crystal & symmetry & case & theory & calculated bandgap energy [eV] & experiment \\
\hline
2H-SiC & P63mc & - & HSE06@PBE & 3.21 & band gap 3.2 eV (2H) \\
Fe$_{4}$Mn & No. 139 & - & vdW-DF-C09 & 0.00 & - \\
CuPt-ordered GaAlAs$_{2}$ & - & at 0.5 GPa & HSE06@PBE & 1.43 & - \\
PbOsPAs & No. 156 & - & DFT (LDA) & 0.00 & - \\